Simulation summary

full matrix elements in PBEsol, on HSE06's bands predicts that platinum(IV) sulfide (PtS2) [R-3m] (carriers: electrons) has a μe from full e–ph matrix elements of 150 cm²/(V s).